{"formula": "Ca2SiTe3Se", "sg": "Amm2", "xc": "mBEEF", "remark": "doubtful: the cell and its end members may not have kept one structure", "energy relative to the composition-weighted average of Ca2SiSe4 and Ca2SiTe4 in their Cmmm forms [meV per atom]": 37.18}